r2SCAN run on silicon carbodiimide nitride [Aea2], nickel at an interstitial site (Ni_i) (remark: a lower state may be missing) finished: number of singly occupied orbitals in the +2 charge state = 2, number of singly occupied orbitals in the +1 charge state = 1, number of singly occupied orbitals in the 0 charge state = 0.0, number of singly occupied orbitals in the -1 charge state = 1, number of singly occupied orbitals in the -2 charge state = 0.0, number of singly occupied orbitals in the -3 charge state = 1
r2SCAN run on hexagonal lanthana [P-3m1], iridium at the lanthanum position (Ir_La) (remark: the spin is unsure) finished: number of singly occupied orbitals in the +4 charge state = 2, number of singly occupied orbitals in the +3 charge state = 3, number of singly occupied orbitals in the +2 charge state = 2, number of singly occupied orbitals in the +1 charge state = 3, number of singly occupied orbitals in the 0 charge state = 2, number of singly occupied orbitals in the -1 charge state = 1
r2SCAN+rVV10 run on ordered Mg0.75Cd0.25Te [P-43m], arsenic at the magnesium position (As_Mg), alloy with an ordered atomic arrangement finished: number of singly occupied orbitals in the +1 charge state = 0.0, number of singly occupied orbitals in the 0 charge state = 1, number of singly occupied orbitals in the -1 charge state = 0.0, number of singly occupied orbitals in the -2 charge state = 1, As local moment for q = 0 (PAW sphere) = 0.33 Bohr magnetons, As local moment for q = -2 (PAW sphere) = 0.33 Bohr magnetons
r2SCAN run on YAG (Y3Al5O12) [Ia-3d], Ce on Al's site, on the 16a site with 6 O neighbours at a mean 1.92 Å finished: number of singly occupied orbitals in the +1 charge state = 0.0, number of singly occupied orbitals in the 0 charge state = 1, Ce local moment for q = 0 (PAW sphere) = 0.90 Bohr magnetons
r2SCAN run on HfSiO4 [I41/amd], Sc on Hf's site finished: number of singly occupied orbitals in the 0 charge state = 1, number of singly occupied orbitals in the -1 charge state = 0.0
r2SCAN+rVV10 run on orthorhombic antimony sulfide, vanadium at the antimony position, substitutional on Wyckoff letter c (multiplicity 4), sulfur coordination number 5, mean neighbour distance 2.70 Å finished: number of singly occupied orbitals in the +2 charge state = 0.0, number of singly occupied orbitals in the +1 charge state = 1, number of singly occupied orbitals in the 0 charge state = 2, number of singly occupied orbitals in the -1 charge state = 3, number of singly occupied orbitals in the -3 charge state = 3, number of singly occupied orbitals in the -4 charge state = 2
r2SCAN run on zircon (ZrSiO4), aluminum at an interstitial site (Al_i) (remark: the spin is unsure; a lower state may be missing) finished: number of singly occupied orbitals in the +3 charge state = 0.0, number of singly occupied orbitals in the +1 charge state = 0.0, number of singly occupied orbitals in the 0 charge state = 1, Al local moment for q = 0 (PAW sphere) = 0.00 Bohr magnetons